Simulation summary

Q: What does r2SCAN+SOC give for the (010) surface of Ag5Cu4 [Fmm2] (17.6 Å film) (remark: doubtful: it includes the strain energy of another functional's geometry)?
A: The surface energy γ is 1.09 J/m2.

Q: What does DFT-HSE06 give for the (100) surface of Hg3Zn2Te5 [C2] (5.0 Å film)?
A: The surface energy γ is 0.28 J/m2.

Q: What does DFT-PBEsol give for the (11-20) surface of BaPtZn [P-6m2] (8.8 Å film)?
A: The surface energy γ is 0.78 J/m2.

Task: estimate the SevenNet-l3i5 (machine-learned potential) result for the (110) surface of MgZr3Ti2 [P4/mmm] (6.4 Å film).
Answer: surface energy γ 1.03 J/m2

Task: estimate the PET-OMat-S (machine-learned potential) result for the (010) surface plane of CrPdAs [Pnma, No. 62] (thickness t = 5.7 Å).
Answer: surface energy γ 1.06 J/m2

Task: estimate the MACE-MPA-0 (machine-learned potential) result for the (001) surface plane of TaV₂Ge₆ [C222, No. 21] (thickness t = 13.2 Å).
Answer: surface energy γ 1.13 J/m2

Q: What does r2SCAN+rVV10 give for the (10-11) surface of PtNi2Sn4 [R-3m] (10.7 Å film) (remark: doubtful: it includes the strain energy of another functional's geometry)?
A: The surface energy γ is 1.21 J/m2.

Task: estimate the optB86b-vdW result for the (110) surface of MoCu [P4/mmm] (7.2 Å film) (remark: doubtful: it includes the strain energy of another functional's geometry).
Answer: surface energy γ 2.43 J/m2

Task: estimate the DFT-PBEsol result for the (100) surface plane of Rb₂NaHgF₆ [I4/m, No. 87] (thickness t = 9.2 Å).
Answer: surface energy γ 0.31 J/m2

Task: estimate the SCAN+rVV10 result for the (010) surface plane of FeSbSe [P2₁/c, No. 14] (thickness t = 12.1 Å) (remark: doubtful: it includes the strain energy of another functional's geometry).
Answer: surface energy γ 1.18 J/m2

Q: What does DFT-r2SCAN give for the (010) surface plane of IrPdSi₂ [P2₁/m, No. 11] (thickness t = 5.3 Å)?
A: The surface energy γ is 1.87 J/m2.

Q: What does DFT-r2SCAN give for the (110) surface plane of Sc₄PdIn₃ [P4/mmm, No. 123] (thickness t = 7.0 Å)?
A: The surface energy γ is 1.12 J/m2.

Task: estimate the DFT (LDA) result for the (100) surface plane of UMn₄P₂ [P4₂/mnm, No. 136] (thickness t = 3.5 Å) (remark: doubtful).
Answer: surface energy γ 2.99 J/m2

Q: What does MACE-MPA-0 (machine-learned potential) give for the (001) surface plane of CaLaAgSe₃ [P2₁/m, No. 11] (thickness t = 17.9 Å)?
A: The surface energy γ is 0.33 J/m2.

Q: What does DFT-PBEsol give for the (001) surface plane of cadmium metagermanate [C2/c, No. 15] (thickness t = 10.5 Å)?
A: The surface energy γ is 0.84 J/m2.

Task: estimate the DFT-HSE06 result for the (010) surface plane of IrIn₃ [Pnma, No. 62] (thickness t = 8.3 Å) (remark: doubtful: it includes the strain energy of another functional's geometry).
Answer: surface energy γ 0.96 J/m2

Task: estimate the PET-MAD-S 1.6 (machine-learned potential) result for the (001) surface plane of θ-CuGa₂ (thickness t = 5.8 Å).
Answer: surface energy γ 1.00 J/m2

Q: What does HSEsol give for the (100) surface plane of Pd₇CuAs₂ [I4/mmm, No. 139] (thickness t = 4.0 Å) (remark: doubtful: it includes the strain energy of another functional's geometry)?
A: The surface energy γ is 1.26 J/m2.

Task: estimate the r2SCAN+SOC result for the (010) surface plane of barium magnesium fluoride [Cmcm, No. 63] (thickness t = 14.4 Å).
Answer: surface energy γ 0.34 J/m2

Q: What does DFT-HSE06 give for the (010) surface plane of Sr₂HfPbO₆ [P2₁/c, No. 14] (thickness t = 8.8 Å)?
A: The surface energy γ is 1.13 J/m2.

Task: estimate the DFT-r2SCAN result for the (100) surface plane of Ru₃Rh [Imm2, No. 44] (thickness t = 5.4 Å).
Answer: surface energy γ 3.35 J/m2

Q: What does HISS give for the (101) surface plane of PdNi₄ [I4/mmm, No. 139] (thickness t = 10.1 Å) (remark: doubtful: it includes the strain energy of another functional's geometry)?
A: The surface energy γ is 0.00 J/m2.

Task: estimate the DFT-r2SCAN result for the (110) surface plane of RuIr₂NiAl₄ [P4mm, No. 99] (thickness t = 8.4 Å).
Answer: surface energy γ 2.20 J/m2

Task: estimate the PET-OMAD-S (machine-learned potential) result for the (100) surface plane of InGa₄As₄Sb [Imm2, No. 44] (thickness t = 8.3 Å).
Answer: surface energy γ 0.56 J/m2

Task: estimate the SevenNet-l3i5 (machine-learned potential) result for the (100) surface plane of YVGe [P4/nmm, No. 129] (thickness t = 7.7 Å).
Answer: surface energy γ 1.39 J/m2

Q: What does LDA+U give for the (110) surface of ScTiO [P4/nmm] (8.9 Å film) (remark: doubtful: it includes the strain energy of another functional's geometry)?
A: The surface energy γ is 1.65 J/m2.

Task: estimate the DFT-r2SCAN result for the (110) surface plane of V₂CoPd [P4/mmm, No. 123] (thickness t = 5.5 Å).
Answer: surface energy γ 2.47 J/m2

Q: What does HISS give for the (11-20) surface plane of Ti₂TaCu₆ [P6/mmm, No. 191] (thickness t = 10.9 Å) (remark: doubtful: it includes the strain energy of another functional's geometry)?
A: The surface energy γ is 2.26 J/m2.

Q: What does DFT-PBEsol give for the (010) surface of Na2HgF4 [C2/m] (5.1 Å film)?
A: The surface energy γ is 0.44 J/m2.

Q: What does DFT-PBEsol give for the (001) surface plane of PtPS [P2₁3, No. 198] (thickness t = 8.7 Å)?
A: The surface energy γ is 0.47 J/m2.

Q: What does DFT-r2SCAN give for the (010) surface of Cu2ZnSiS3Se [Cm] (7.4 Å film)?
A: The surface energy γ is 0.59 J/m2.

Q: What does EAM (force field) give for the (010) surface of TiNi2CuAl2 [Amm2] (6.3 Å film)?
A: The surface energy γ is 1.30 J/m2.